First-principles data

Task: estimate the DFT (PBEsol) result for K2PdH6 (Fm-3m).
Answer: electron band mass 0.58 mₑ

Q: What does MS0 give for NbCl5 (P63/mmc) (remark: doubtful)?
A: The electron band mass is 5.05 mₑ.

Q: What does DFT (r2SCAN) give for 9R-BaGeO3?
A: The electron band mass is 0.34 mₑ.

Q: What does HLE17 give for PdGeS2Se (C2/m)?
A: The electron band mass is 0.52 mₑ.

Task: estimate the vdW-DF2 result for C4H4N6S2 (C2/c) (at 8 GPa) (remark: doubtful).
Answer: electron band mass 3.14 mₑ

Q: What does EV93 give for GeSb4S7 (P-3m1) (+0.75% (0001) biaxial strain)?
A: The electron band mass is 0.27 mₑ.

Task: estimate the rev-vdW-DF2 result for Ge2ZnO3 (P21/m).
Answer: electron band mass 1.58 mₑ

Task: estimate the v2-sregTM result for CBr2Se4 (Pna21).
Answer: electron band mass 0.54 mₑ

Q: What does DFT (r2SCAN) give for MgV2O5 (Cmcm) (uniaxial strain ∥ [001]: -1.2%)?
A: The electron band mass is 2.77 mₑ.

Task: estimate the DFT (r2SCAN) result for ScInSe2O8 (P-3m1).
Answer: electron band mass 0.64 mₑ

Q: What does mTASK give for CsO2Cl (Cmcm) (+1.5% (100) biaxial strain) (remark: doubtful: the result may have an error that comes from the set-up or the analysis)?
A: The electron band mass is 1.26 mₑ.

Task: estimate the DFT (PBEsol) result for Zn4O3S (I-42m) (uniaxial strain ∥ [110]: +0.8%).
Answer: electron band mass 0.12 mₑ